1. V_O with 2 added H near the m-HfO₂(001)/a-SiO₂ interface, 5.9 Å inside the m-HfO₂ layer, measured from interface 1: HSE (remark: one site in one model; the passivant doesn't stay bonded at the defect; not checked against measurements) binding energy (positive if bound) relative to 2 separate atoms of interstitial H 4.7 Å into the monoclinic HfO2 (Fermi level at the VBM of monoclinic HfO2) -0.31 eV